- Sr2VO3N (P21/c): DFT (r2SCAN) magnetic moment 0.00 μB per atom
- Ag7Au11In2 (Pmm2): DFT (r2SCAN) volume 17.8 Å³ per atom
- pseudobrookite-type Ti3O5: DFT (r2SCAN) formation energy -3.23 eV per atom; vs measured: Ti3O5 (monoclinic, C2/m): formation enthalpy = -2459.1 kJ/mol (298 K)
- KBa5BiZn3Ge5O19(O2) (P21): hybrid DFT (HSE06) calculated least direct gap 4.32 eV
- HfZrRu4Si2 (P4/mmm): DFT (r2SCAN) shear modulus 118 GPa, Young's modulus 303 GPa
- MnTaN2 (Cmcm): r2SCAN+rVV10 volume 10.3 Å³ per atom
- wurtzite-stannite Ag2HgSnS4, (110) slab: r2SCAN+rVV10 (remark: perhaps lowered by a distortion) surface energy 0.31 J/m²
- BeGeN2 (Pmc21), Ga_Ge defect: the study of a defect (r2SCAN, against HSE06's band edges, with one trapped carrier's self-interaction removed) defect's formation energy in mid-gap, under the growth that favours it 0.34 eV
- Hf2HTe (P4/nmm): DFT (r2SCAN) calculated band gap 0.00 eV
- MgAl2SiN4 (P21): r2SCAN+rVV10 magnetic moment 0.00 μB per atom
- A15 Mo3Ge, (211) slab: DFT (r2SCAN) work function 4.24 eV
- Pb2MgCl6 (P-3): r2SCAN+rVV10 shear modulus 11 GPa, Young's modulus 29 GPa